Simulation summary

| Compound | Symmetry | Case | Functional | Remark | Result |
|---|---|---|---|---|---|
| ZrSi (zirconium monosilicide) | Cmcm | Zr on Si's site paired with one Si vacancy | RPBE + transition-state theory with r2SCAN vibrations | the same calculation in r2SCAN missed its lab check on diffusion in compounds | log10 of the defect's own diffusion coefficient in cm²/s at 300 °C (along c) -22.3 |
| Hf vacancy on Si-terminated C49 HfSi2(021) | - | unreconstructed surface | r2SCAN + transition-state theory with r2SCAN vibrations | this method missed its lab check on pure metals' adatoms; its lowest form is Si vacancy plus Hf vacancy plus Si adatom; a lower path may exist; a lower form of the defect may exist; another, rearranged cut of this plane is lower; this ideal face wouldn't be stable in equilibrium | log10 of the defect's own diffusion coefficient in cm²/s at 300 °C (along [100]) -26.5; log10 of the surface mass-transport diffusivity δD in cm³/s at 100 °C (along [100], stoichiometric crystal) -61.3; log10 of the surface mass-transport diffusivity δD in cm³/s at 300 °C (along [100], stoichiometric crystal) -42.7; log10 of the surface mass-transport diffusivity δD in cm³/s at 400 °C (along [100], stoichiometric crystal) -37.6 |
| Ni$_{3}$Si (trinickel silicide) | Pm$\bar{3}$m | Si$_\text{i}$ center | r2SCAN + transition-state theory with r2SCAN vibrations | this method missed its lab check on diffusion in compounds; its lowest form is Si on Ni's site plus Ni interstitial; uses lower magnetic states in which it wasn't relaxed | log10 of the defect's own diffusion coefficient in cm²/s at 300 °C -6.8 |
| Sc vacancy on Al/Sc-terminated C15 Al2Sc(110) | - | unreconstructed surface, lowest-energy termination | RPBE + transition-state theory with r2SCAN vibrations | the same calculation in r2SCAN missed its lab check on pure metals' adatoms; this ideal face wouldn't be stable in equilibrium | log10 of the defect's own diffusion coefficient in cm²/s at 300 °C (along [-110]) -10.5; log10 of the surface mass-transport diffusivity δD in cm³/s at 100 °C (along [-110], stoichiometric crystal) -28.1; log10 of the surface mass-transport diffusivity δD in cm³/s at 300 °C (along [-110], stoichiometric crystal) -21.6; log10 of the surface mass-transport diffusivity δD in cm³/s at 400 °C (along [-110], stoichiometric crystal) -19.8 |
| Ti$_{5}$Si$_{3}$ (pentatitanium trisilicide) | P6$_{3}$/mcm | Ti on Si's site paired with one Si vacancy | RPBE + transition-state theory with r2SCAN vibrations | the same calculation in r2SCAN missed its lab check on diffusion in compounds; a lower path may exist | log10 of the defect's own diffusion coefficient in cm²/s at 300 °C (in the basal plane) -28.5 |
| Si_ad on Si-terminated Ta$_{2}$Si(211) (CuAl$_{2}$ type) | - | surface atoms repositioned to the most stable arrangement identified in the cell of the ideal termination | PBEsol + transition-state theory with r2SCAN vibrations | the same calculation in r2SCAN missed its lab check on pure metals' adatoms; a lower path may exist; this form of the face wouldn't be stable in equilibrium | log10 of the defect's own diffusion coefficient in cm²/s at 300 °C (across [-111]) -17.1 |
| CuAl | C2/m | Al vacancy, cell with β = 125° | r2SCAN + transition-state theory with r2SCAN vibrations | this method missed its lab check on diffusion in compounds; its lowest form is Cu vacancy plus Cu on Al's site | log10 of the defect's own diffusion coefficient in cm²/s at 300 °C (along b) -10.2 |
| Ni adatom on Al-terminated D513 Ni2Al3(10-10) | - | unreconstructed surface, lowest-energy termination | RPBE + transition-state theory with r2SCAN vibrations | the same calculation in r2SCAN missed its lab check on pure metals' adatoms; a lower form of the defect may exist | log10 of the defect's own diffusion coefficient in cm²/s at 300 °C (across [010]) -11.4; log10 of the surface mass-transport diffusivity δD in cm³/s at 100 °C (across [010], stoichiometric crystal) -35.7; log10 of the surface mass-transport diffusivity δD in cm³/s at 300 °C (across [010], stoichiometric crystal) -26.5; log10 of the surface mass-transport diffusivity δD in cm³/s at 400 °C (across [010], stoichiometric crystal) -23.9 |
| Al$_{3}$V (vanadium trialuminide) | I4/mmm | V on Al's site paired with one Al vacancy, D0_22 structure | PBEsol + transition-state theory with r2SCAN vibrations | the same calculation in r2SCAN missed its lab check on diffusion in compounds; uses lower magnetic states in which it wasn't relaxed | log10 of the defect's own diffusion coefficient in cm²/s at 300 °C (along c) -13.0 |
| Rh vacancy on Si-terminated B20 RhSi(111) | - | unreconstructed surface, lowest-energy termination | RPBE + transition-state theory with r2SCAN vibrations | the same calculation in r2SCAN missed its lab check on pure metals' adatoms; a lower path may exist; this ideal face wouldn't be stable in equilibrium | log10 of the defect's own diffusion coefficient in cm²/s at 300 °C -16.8; log10 of the surface mass-transport diffusivity δD in cm³/s at 100 °C (stoichiometric crystal) -52.4; log10 of the surface mass-transport diffusivity δD in cm³/s at 300 °C (stoichiometric crystal) -36.4; log10 of the surface mass-transport diffusivity δD in cm³/s at 400 °C (stoichiometric crystal) -32.0 |
| IrAl | Pm$\bar{3}$m | Ir$_\text{i}$ center | RPBE + transition-state theory with r2SCAN vibrations | the same calculation in r2SCAN missed its lab check on diffusion in compounds | log10 of the defect's own diffusion coefficient in cm²/s at 300 °C -6.9 |
| Al surface vacancy on Al/Zr-terminated L1_2-Zr$_{3}$Al(100) | - | surface atoms repositioned to the most stable arrangement identified in the cell of the ideal termination | RPBE + transition-state theory with r2SCAN vibrations | the same calculation in r2SCAN missed its lab check on pure metals' adatoms; uses lower magnetic states in which it wasn't relaxed | log10 of the defect's own diffusion coefficient in cm²/s at 300 °C -14.9; log10 of the surface mass-transport diffusivity δD in cm³/s at 100 °C (stoichiometric crystal) -44.4; log10 of the surface mass-transport diffusivity δD in cm³/s at 300 °C (stoichiometric crystal) -31.9; log10 of the surface mass-transport diffusivity δD in cm³/s at 400 °C (stoichiometric crystal) -28.5 |
| LuSi | Cmcm | Lu vacancy | PBEsol + transition-state theory with r2SCAN vibrations | the same calculation in r2SCAN missed its lab check on diffusion in compounds | log10 of the defect's own diffusion coefficient in cm²/s at 300 °C (along a) -21.4 |
| CaSi (calcium monosilicide) | Cmcm | Ca-Si divacancy | RPBE + transition-state theory with r2SCAN vibrations | the same calculation in r2SCAN missed its lab check on diffusion in compounds; uses lower magnetic states in which it wasn't relaxed | log10 of the defect's own diffusion coefficient in cm²/s at 300 °C (along c) -11.9 |
| Cu3Al | Pmmn | Cu on Al's site paired with one Al vacancy, with the a axis shorter than b | PBEsol + transition-state theory with r2SCAN vibrations | the same calculation in r2SCAN missed its lab check on diffusion in compounds; its lowest form is Cu vacancy plus 2 × Cu on Al's site; a lower path may exist | log10 of the defect's own diffusion coefficient in cm²/s at 300 °C (along c) -12.0 |
| Al$_{2}$La | Fd$\bar{3}$m | Al-La divacancy | RPBE + transition-state theory with r2SCAN vibrations | the same calculation in r2SCAN missed its lab check on diffusion in compounds | log10 of the defect's own diffusion coefficient in cm²/s at 300 °C -9.0 |
| adsorbed Ni atom on Si-terminated NiSi(101) (MnP type) | - | surface atoms repositioned to the most stable arrangement identified in the cell of the ideal termination | RPBE + transition-state theory with r2SCAN vibrations | the same calculation in r2SCAN missed its lab check on pure metals' adatoms; may depend on the cell's size; this form of the face wouldn't be stable in equilibrium | log10 of the defect's own diffusion coefficient in cm²/s at 300 °C (along [010]) -7.8 |
| Mo self-adatom on the (321) face of BCC Mo | - | unreconstructed surface | RPBE + transition-state theory with r2SCAN vibrations | the same calculation in r2SCAN missed its lab check | log10 of the defect's own diffusion coefficient in cm²/s at 300 °C (across [-111]) -15.1; log10 of the surface mass-transport diffusivity δD in cm³/s at 100 °C (across [-111]) -37.1; log10 of the surface mass-transport diffusivity δD in cm³/s at 300 °C (across [-111]) -27.3; log10 of the surface mass-transport diffusivity δD in cm³/s at 400 °C (across [-111]) -24.6 |
| PdSi (palladium monosilicide) | Pnma | Pd on Si's site paired with one Si vacancy | r2SCAN + transition-state theory with r2SCAN vibrations | this method missed its lab check on diffusion in compounds; a lower path may exist | log10 of the defect's own diffusion coefficient in cm²/s at 300 °C (along c) -11.2 |
| the Ta vacancy on Si/Ta-terminated C40 TaSi2(11-20) | - | ideal cut, lowest-energy termination | RPBE + transition-state theory with r2SCAN vibrations | the same calculation in r2SCAN missed its lab check on pure metals' adatoms; a lower path may exist; a lower form of the defect may exist; this ideal face wouldn't be stable in equilibrium | log10 of the defect's own diffusion coefficient in cm²/s at 300 °C (along [001]) -31.5 |
| CoSi (cobalt monosilicide) | P2$_{1}$3 | Co-Si divacancy | PBEsol + transition-state theory with r2SCAN vibrations | the same calculation in r2SCAN missed its lab check on diffusion in compounds; a lower path may exist | log10 of the defect's own diffusion coefficient in cm²/s at 300 °C -15.3 |
| Cu vacancy on Al-terminated D513 Cu2Al3(0001) | - | unreconstructed surface | r2SCAN + transition-state theory with r2SCAN vibrations | this method missed its lab check on pure metals' adatoms; its lowest form is Al vacancy plus Al on Cu's site; a lower path may exist; another, rearranged cut of this plane is lower; this ideal face wouldn't be stable in equilibrium | log10 of the defect's own diffusion coefficient in cm²/s at 300 °C -15.1; log10 of the surface mass-transport diffusivity δD in cm³/s at 100 °C (stoichiometric crystal) -44.5; log10 of the surface mass-transport diffusivity δD in cm³/s at 300 °C (stoichiometric crystal) -31.4; log10 of the surface mass-transport diffusivity δD in cm³/s at 400 °C (stoichiometric crystal) -27.8 |
| Al adatom on Al/Pt-terminated fluorite PtAl2(110) | - | unreconstructed surface | r2SCAN + transition-state theory with r2SCAN vibrations | this method missed its lab check on pure metals' adatoms; this ideal face wouldn't be stable in equilibrium | log10 of the defect's own diffusion coefficient in cm²/s at 300 °C (across [-110]) -15.4 |
| Si adatom on Mo/Si-terminated A15 Mo3Si(100) | - | unreconstructed surface, lowest-energy termination | PBEsol + transition-state theory with r2SCAN vibrations | the same calculation in r2SCAN missed its lab check on pure metals' adatoms | log10 of the defect's own diffusion coefficient in cm²/s at 300 °C (along the slower of two perpendicular surface axes) -9.1; log10 of the surface mass-transport diffusivity δD in cm³/s at 100 °C (along the slower of two perpendicular surface axes, stoichiometric crystal) -29.4; log10 of the surface mass-transport diffusivity δD in cm³/s at 300 °C (along the slower of two perpendicular surface axes, stoichiometric crystal) -22.6; log10 of the surface mass-transport diffusivity δD in cm³/s at 400 °C (along the slower of two perpendicular surface axes, stoichiometric crystal) -20.7 |
| single aluminum atom adsorbed on the Al-terminated (112) facet of Al$_{3}$Hf in the D022 phase | - | surface atoms repositioned to the most stable arrangement identified in the cell of the ideal termination | r2SCAN + transition-state theory with r2SCAN vibrations | this method missed its lab check on pure metals' adatoms; uses lower magnetic states in which it wasn't relaxed | log10 of the defect's own diffusion coefficient in cm²/s at 300 °C (along [11-1]) -9.6; log10 of the surface mass-transport diffusivity δD in cm³/s at 100 °C (along [11-1], stoichiometric crystal) -28.9; log10 of the surface mass-transport diffusivity δD in cm³/s at 300 °C (along [11-1], stoichiometric crystal) -21.9; log10 of the surface mass-transport diffusivity δD in cm³/s at 400 °C (along [11-1], stoichiometric crystal) -19.9 |
| Al adatom on Al-terminated L12 Al3Sc(110) | - | unreconstructed surface, lowest-energy termination | r2SCAN + transition-state theory with r2SCAN vibrations | this method missed its lab check on pure metals' adatoms | log10 of the defect's own diffusion coefficient in cm²/s at 300 °C (across [001]) -8.3; log10 of the surface mass-transport diffusivity δD in cm³/s at 100 °C (across [001], stoichiometric crystal) -22.6; log10 of the surface mass-transport diffusivity δD in cm³/s at 300 °C (across [001], stoichiometric crystal) -17.9; log10 of the surface mass-transport diffusivity δD in cm³/s at 400 °C (across [001], stoichiometric crystal) -16.6 |
| the Si vacancy on Pt-terminated I4/mmm Pt2Si(101) | - | ideal cut, lowest-energy termination | r2SCAN + transition-state theory with r2SCAN vibrations | this method missed its lab check on pure metals' adatoms; a lower path may exist; this ideal face wouldn't be stable in equilibrium | log10 of the defect's own diffusion coefficient in cm²/s at 300 °C (across [010]) -20.1; log10 of the surface mass-transport diffusivity δD in cm³/s at 100 °C (across [010], stoichiometric crystal) -61.5; log10 of the surface mass-transport diffusivity δD in cm³/s at 300 °C (across [010], stoichiometric crystal) -42.4; log10 of the surface mass-transport diffusivity δD in cm³/s at 400 °C (across [010], stoichiometric crystal) -37.1 |
| Si adatom on Ru/Si-terminated Pnma Ru2Si(010) | - | unreconstructed surface | r2SCAN + transition-state theory with r2SCAN vibrations | this method missed its lab check on pure metals' adatoms; this ideal face wouldn't be stable in equilibrium | log10 of the defect's own diffusion coefficient in cm²/s at 300 °C (along [100]) -7.9 |
| CaSi$_{2}$ (calcium disilicide) | R$\bar{3}$m | Vac$_\text{Si}$ center | r2SCAN + transition-state theory with r2SCAN vibrations | this method missed its lab check on diffusion in compounds | log10 of the defect's own diffusion coefficient in cm²/s at 300 °C (in the basal plane) -5.7 |
| Au adatom on Au-terminated fluorite AuAl2(100) | - | unreconstructed surface, lowest-energy termination | RPBE + transition-state theory with r2SCAN vibrations | the same calculation in r2SCAN missed its lab check on pure metals' adatoms; its lowest form is Al vacancy plus Al adatom plus Au adatom; this ideal face wouldn't be stable in equilibrium | log10 of the defect's own diffusion coefficient in cm²/s at 300 °C -10.1 |
| Al$_{5}$Mo | R$\bar{3}$c | Al on Mo's site paired with one Mo vacancy | PBEsol + transition-state theory with r2SCAN vibrations | the same calculation in r2SCAN missed its lab check on diffusion in compounds | log10 of the defect's own diffusion coefficient in cm²/s at 300 °C (along c) -37.9 |
| Rh$_{2}$Si | Pnma | Vac$_\text{Si}$ center | RPBE + transition-state theory with r2SCAN vibrations | the same calculation in r2SCAN missed its lab check on diffusion in compounds | log10 of the defect's own diffusion coefficient in cm²/s at 300 °C (along a) -22.1 |